Q: What does ωB97M-V//ωB97X-D3(BJ) give for gaseous As(NMe2) (name: (dimethylamido)arsenic)?
A: The As 4p contribution to the orbital occupied by the extra electron at the optimized anion geometry is 95 % and the RMS orbital radius of the additional electron in the relaxed negative ion is 1.9 Å.